Calculated properties

compound; case; method; ω_harm [cm⁻¹]
otherwise H-covered Si(001)-2×1; "band of the bend of SiH bonded to Cl and two Si (mixed with the wag of SiH2 bonded to two Si; the lower in wavenumber of 2 such; one mode per cell) at the reacting site before the step Cl* + H* → HCl(g) (with both atoms from the first of two neighbouring top atoms that aren't dimerised (SiH-Cl and SiH-H); each site atom also has an outer H), 2.4 nm² cell"; rev-vdW-DF2; 619